compound	space group	case	functional	result	observed
Mg3S2Se	P3m1	Bi substituting for S (site 2 of 2), 1 in 8	r2SCAN	cell length a 4.098 Å; unit-cell parameter c 10.20 Å; average nearest-neighbor distance at the 4-coordinate dopant site 2.784 Å; change in cell volume per atom 4.175 %	-
Ti₃SiO₈	P4̄m2	As_O defect (next to 2 Ti), 1/16 substitution	PBEsol	cell length a 5.754 Å; unit-cell parameter c 8.430 Å; average nearest-neighbor distance at the 2-coordinate dopant site 2.388 Å; change in cell volume per atom 4.033 %	-
MgCdTe₂	P4̄m2	Sb_Te defect, 1/16 substitution	PBEsol	cell length a 4.578 Å; unit-cell parameter c 6.447 Å; average nearest-neighbor distance at the 4-coordinate dopant site 2.758 Å; change in cell volume per atom -0.013 %	-
Mg₄SeTe₃	P4̄m2	As_Se defect, 1/4 substitution	PBEsol	cell length a 4.541 Å; unit-cell parameter c 12.22 Å; average nearest-neighbor distance at the 4-coordinate dopant site 2.625 Å; change in cell volume per atom 0.186 %	-
Ge₇Si₅	C2	-	r2SCAN	cell length a 12.45 Å; b 5.566 Å; unit-cell parameter c 7.872 Å; β (conventional cell) 108.4 deg	-
LaY2LuO6	Pm	Al substituting for Y (7-fold site), 1 in 6	PBEsol	cell length a 5.975 Å; b 3.643 Å; unit-cell parameter c 6.299 Å; average nearest-neighbor distance at the 7-coordinate dopant site 2.367 Å; change in cell volume per atom -0.271 %	-
InGaN₂	P3m1	O_N defect (site 5 of 6), 1/18 substitution	LDA	cell length a 3.316 Å; unit-cell parameter c 16.44 Å; average nearest-neighbor distance at the 4-coordinate dopant site 2.101 Å; change in cell volume per atom 0.376 %	-
α-cesium antimony chloride	P321	S_Cl defect (5-fold site), 1/18 substitution	PBEsol	cell length a 7.526 Å; unit-cell parameter c 9.130 Å; average nearest-neighbor distance at the 2-coordinate dopant site 2.529 Å; change in cell volume per atom -1.908 %	-
Zr₃Ag₃Sn₂	P4mm	Al_Sn defect (next to 8 Ag and 4 Zr), with 12.5% aluminum	LDA	cell length a 4.413 Å; unit-cell parameter c 7.864 Å; average nearest-neighbor distance at the 12-coordinate dopant site 2.935 Å; change in cell volume per atom -0.852 %	-
Al₄PAsSb₂	Pm	-	PBEsol	cell length a 6.804 Å; b 4.135 Å; unit-cell parameter c 7.172 Å; crystal density 3.764 g/cm³; mean NN distance 2.474 Å; average distance from Al to its 4 nearest neighbors 2.544 Å	-
PtSeTe	P3m1	-	PBE	cell length a 3.949 Å; unit-cell parameter c 5.183 Å; crystal density 9.529 g/cm³; mean NN distance 2.627 Å; min. internuclear distance 2.606 Å	-
Ge₂Si	C2/m	Mn_Si defect (next to 4 Ge), with 25% manganese	r2SCAN	cell length a 20.83 Å; b 3.960 Å; unit-cell parameter c 6.858 Å; average nearest-neighbor distance at the 4-coordinate dopant site 2.449 Å; change in cell volume per atom 1.603 %	-
ScNi2	Fd-3m	Co substituting for Ni, 1 in 16	r2SCAN	cell length a 6.853 Å; average nearest-neighbor distance at the 6-coordinate dopant site 2.414 Å; change in cell volume per atom -0.163 %	-
ZnCd₃S₄	P4̄3m	Cl_S defect, 1/16 substitution	PBE	cell length a 5.849 Å; average nearest-neighbor distance at the 4-coordinate dopant site 2.776 Å; change in cell volume per atom 2.173 %	-
HfZrAl6	I4mm	Sc substituting for Hf, 20% Sc	PBEsol	cell length a 3.982 Å; unit-cell parameter c 17.12 Å; average nearest-neighbor distance at the 12-coordinate dopant site 2.883 Å; change in cell volume per atom 0.199 %	-
Ag₂PbO₂ (silver plumbite)	C2/c	Mg_Ag defect (6-fold site), with 25% magnesium	PBE	cell length a 9.697 Å; b 9.449 Å; unit-cell parameter c 6.948 Å; average nearest-neighbor distance at the 2-coordinate dopant site 2.036 Å; change in cell volume per atom 2.107 %	-
Ag2In3	P-3m1	-	PBEsol	cell length a 4.687 Å; unit-cell parameter c 5.830 Å; crystal density 8.386 g/cm³; mean NN distance 2.841 Å; min. internuclear distance 2.836 Å	-
Pd₂GeSi	P2₁/m	Zn_Si defect, with 12.5% zinc	PBEsol	cell length a 5.700 Å; b 3.409 Å; unit-cell parameter c 6.252 Å; average nearest-neighbor distance at the 8-coordinate dopant site 2.635 Å; change in cell volume per atom -0.040 %	-
KAuC₂N₂	R3̄	-	PBE	cell length a 7.562 Å; unit-cell parameter c 26.30 Å	a = 7.303, c = 26.357 Å
K₄ZnP₂	R3̄m	Ag_Zn defect, ε_biaxial = +3%, strain plane (0001) in the ordered-cell basis, doping level 1/4	PBEsol	cell length a 5.745 Å; unit-cell parameter c 25.89 Å; average nearest-neighbor distance at the 2-coordinate dopant site 2.333 Å; change in cell volume per atom 0.900 %	-
marcasite-type ruthenium diphosphide	Pnnm	Co_Ru defect, with 25% cobalt	PBE	cell length a 5.094 Å; b 5.854 Å; unit-cell parameter c 2.884 Å; average nearest-neighbor distance at the 6-coordinate dopant site 2.312 Å; change in cell volume per atom -2.417 %	-
W2As3	C2/m	Si substituting for As (site 2 of 3), 5.56% Si	PBE	cell length a 13.43 Å; b 3.298 Å; unit-cell parameter c 9.668 Å; average nearest-neighbor distance at the 4-coordinate dopant site 2.563 Å; change in cell volume per atom -0.647 %	-
beta-germanium(IV) nitride	-	-	PBE	cell length a 8.157 Å; unit-cell parameter c 3.124 Å	a = 8.038, c = 3.074 Å (β)
ZrSSe	C2/m	-	r2SCAN+D3(BJ)	cell length a 13.60 Å; b 3.730 Å; unit-cell parameter c 6.449 Å; crystal density 4.627 g/cm³; mean NN distance 2.596 Å; β (conventional cell) 117.4 deg	-
Co2NiSi6	P-3m1	-	LDA	cell length a 3.739 Å; unit-cell parameter c 9.218 Å	-
FeB-type hafnium monosilicide	Pnma	Nb_Hf defect, 1/16 substitution	r2SCAN	cell length a 6.852 Å; b 3.762 Å; unit-cell parameter c 5.217 Å; average nearest-neighbor distance at the 7-coordinate dopant site 2.716 Å; change in cell volume per atom -0.671 %	-
CaMgGe2Si2	R3m	Sn substituting for Ge (site 2 of 2), 1 in 8	PBEsol	cell length a 3.871 Å; unit-cell parameter c 29.68 Å; average nearest-neighbor distance at the 3-coordinate dopant site 2.614 Å; change in cell volume per atom 2.088 %	-
SrTiO₃ (STO)	Imma	F_O defect (6-fold site), with 8.33% fluorine	PBE	cell length a 5.589 Å; b 7.909 Å; unit-cell parameter c 5.589 Å; average nearest-neighbor distance at the 2-coordinate dopant site 2.147 Å; change in cell volume per atom 1.294 %	-
ZrTiCSe	R3m	-	PBEsol	cell length a 3.353 Å; unit-cell parameter c 18.14 Å	-
OsO₂ (osmium dioxide)	P4₂/mnm	-	PBEsol	cell length a 4.471 Å; unit-cell parameter c 3.193 Å; crystal density 11.56 g/cm³; mean NN distance 1.953 Å; min. internuclear distance 1.953 Å	a = 4.51, c = 3.19 Å (tetragonal), density 11.37 g/cm³ (single crystal)
Ge₃SiO₈	P2/m	-	r2SCAN	cell length a 4.351 Å; b 2.821 Å; unit-cell parameter c 8.720 Å	-
YSc₂InN₄	I4̄m2	Ge_In defect, doped at 1 in 5, biaxially strained by -0.75% in the (001) plane	PBEsol	cell length a 4.591 Å; unit-cell parameter c 9.266 Å; average nearest-neighbor distance at the 6-coordinate dopant site 2.256 Å; change in cell volume per atom -0.149 %	-